Computed values

## ZrAg$_{4}$Te$_{4}$ [I$\bar{4}$2m, tetragonal]
PET-OMat-S (machine-learned potential) results
remark: without LO-TO splitting
top optical phonon: 205 cm-1

## Al$_{4}$Cu$_{2}$Co [R$\bar{3}$m, rhombohedral]
SevenNet-0 (machine-learned potential) results
remark: without LO-TO splitting
top optical phonon: 372 cm-1